Calculations on K2SeS2O6 in P21/c with r2SCAN meta-GGA yield an energy separation ΔE to the next valence band of 0.00 eV.
With r2SCAN+rVV10, we obtain for C14H18BrF2NO3 in P21 an energy separation ΔE to the next valence band of 0.00 eV.
Calculations on CsSr2PaO5 in Immm, No. 71 with r2SCAN meta-GGA yield an energy separation ΔE to the next valence band of 0.00 eV.
Calculations on AlAsS4 in P-42c with r2SCAN+rVV10 yield an energy separation ΔE to the next valence band of 0.44 eV.